DFT results

[r2SCAN] Sr2Pd6AlAs (R-3m): bulk modulus B_0 = 90 GPa
[r2SCAN] FeZn4 (I4/m): bulk modulus B_0 = 109 GPa
[r2SCAN] Ba2Co2Ge2N (P-1): bulk modulus B_0 = 53 GPa
[r2SCAN] Nb2WSi6 (C222): bulk modulus B_0 = 200 GPa
[r2SCAN] Zr2Pd2Al (C2/c): bulk modulus B_0 = 143 GPa
[r2SCAN] Cu6ZrWS8 (F-43m): bulk modulus B_0 = 43 GPa
[r²SCAN+rVV10] boron trichloride (BCl3) (P63/m): bulk modulus B_0 = 8 GPa
[r2SCAN] CuPdSe (C2/m): bulk modulus B_0 = 99 GPa